Computed values

gas-phase dissociation W(NtBu)(NMe2)2⁻ → W(NtBu)(NMe2)⁻ + NMe2 by ωB97M-V//ωB97X-D3(BJ) (remark: not checked against measurements; a ground state's spin is unsure) => ΔE<sub>diss</sub>(0 K) 3.17 eV
gas-phase dissociative ionization e⁻ + InF3(thf) → InF2(thf) + F⁺ + 2 e⁻, thf: tetrahydrofuran by PBE0-D3(BJ)//ωB97X-D3(BJ) (remark: not checked against measurements) => 0 K thermochemical threshold energy 22.00 eV
dissociative attachment process e + MnOF<sub>2</sub> → O + MnF<sub>2</sub>⁻ in the gas phase by ωB97M-V//ωB97X-D3(BJ) (remark: not checked against measurements; unsure, as CCSD(T) disagrees) => 0 K thermochemical threshold energy 1.21 eV
gallium zinc oxide (amorphous, 2 Ga per 1 Zn), Ga atom (neighbours O at 1.83, 1.84, 1.86 and 1.92 Å; nearest metal Zn at 2.95 Å; 2.43 Å from the defect) at interstitial H (charge +1; as a hydroxyl; nearest metals Ga at 2.4 Å, Zn at 2.5 Å, Ga at 2.7 Å, Ga at 2.8 Å and Zn at 2.8 Å) by HSE06 ΔSCF on r²SCAN geometries (remark: not checked against measurements; a learned potential made the glass; without the cell's charged background, about 0.2 eV higher per unit of positive charge) => core-electron binding energy shift ΔCEBE of Ga 2p from the Ga mean in the defect-free film 0.65 eV
beta-Si<sub>3</sub>N<sub>4</sub> (P6<sub>3</sub>/m), vacant N site adjacent to Ge substituting for Si, charge 0, spin 1/2, on the N site with 3 Si at a mean 1.73 Å, about Cs symmetry, nucleus: N with 2 Si at 1.72 Å and 1 Ge at 1.95 Å, 3.02 Å from the atom with the most spin by HSE06 hybrid DFT => nitrogen-14 hyperfine interaction tensor eigenvalue closest to zero 16.3 MHz, ¹⁴N A-tensor eigenvalue of intermediate magnitude 16.4 MHz, principal ¹⁴N hyperfine coupling constant of largest magnitude 22.2 MHz, core spin-polarisation contribution to the ¹⁴N Fermi contact term -1.50 MHz
gaseous SiMe3I, name: iodotrimethylsilane by B2GP-PLYP-D3(BJ)//ωB97X-D3(BJ) (remark: not checked against measurements; the ion is at best metastable) => vertical electron detachment energy of the weakly bound anionic fragment complex 3.26 eV
clean Si(001)-2×1, reaction Si3H8(g) → Si3H7* + H* (dissociative adsorption) at neighbouring atoms of two dimers in one row (bare Si and bare Si), 2.36 nm² cell by transition-state theory on rev-vdW-DF2//r²SCAN+rVV10 (remark: r2SCAN+rVV10 missed its lab check on barriers) => log k (base 10, s⁻¹) referenced to the adsorbed state, T = 800 °C 10.9, log k (base 10, s⁻¹) referenced to the adsorbed state, T = 1000 °C 11.1
F-terminated α-quartz SiO<sub>2</sub>(0001) (9.7 F/nm²), etch step (*O)SiF3 + HF(g) + HF(g) → *OH + HF(g) + SiF4(g) (HF breaking the last Si-O back bond, with a second HF as the proton's relay; once the site has reacted with 1 HF), 1.44 nm² slab model by r²SCAN+rVV10 (remark: the saddle covers only a later part of the step) => zero-point energy difference, transition state minus isolated reactants 0.15 eV
Hf(OH)<sub>3</sub>-OHf(OH)<sub>3</sub> + HF<sub>2</sub>⁻ + NH<sub>4</sub>⁺ reaction (aqueous, Hf-O cleavage, HfO<sub>2</sub> cluster model), 3 extra explicit H2O, [etchant] = 1 M (pre-associated), not the lowest path found, metal first coordinates the incoming group by LC-ωPBE-D3(BJ)/SMD//B3LYP-D4 (remark: this method missed its lab check; the metal has fewer neighbors than in many solids, so may react far more easily than its film; the metal may hold too few waters; ωB97M-V's barriers on metals are below measured ones; forms with a further bridge, which can be much lower, were left out) => effective activation Gibbs energy at 25 °C (maximum rise above the lowest preceding minimum, reactants included) 90.3 kJ/mol
Ge-I, interstitial H atom adjacent to an interstitial F atom, at the measured lattice, charge 0, C3v symmetry, local vibrational mode: the 2nd highest of 3, mainly a stretch of Ge-F by HSE06 hybrid DFT (remark: the structure may be metastable in r2SCAN) => vibrational wavenumber in the harmonic approximation using a cell with 64 sites and a single k point 448 cm^-1
the reaction Al(C2H5)Cl* → Al(C2H5)* + Cl* on Al-terminated RuAl(100) by rev-vdW-DF2 (remark: this method puts whole depositions too far uphill) => energy change of the surface reaction, each species adsorbed on its own 0.41 eV
CCHCHCC on the mixed aluminum/rhodium-terminated RhAl (110) surface by RPBE//rev-vdW-DF2 (remark: the same calculation in rev-vdW-DF2 missed its lab check) => formation energy (reference species: CH<sub>4</sub>(g), H<sub>2</sub>(g)) 8.91 eV